Calculated properties

compound, case, theory, ground-state Bader charge of Ge [e], defect-induced change in the Bader charge on germanium [e]
Ge, "(In_Ge + Li_i) complex, at the measured lattice, charge 0, atom: Ge with 3 Ge at 2.43 to 2.46 Å, 1 In at 2.60 Å and 1 Li at 2.85 Å, 2.6 Å from the defect", r²SCAN, -0.19, -0.19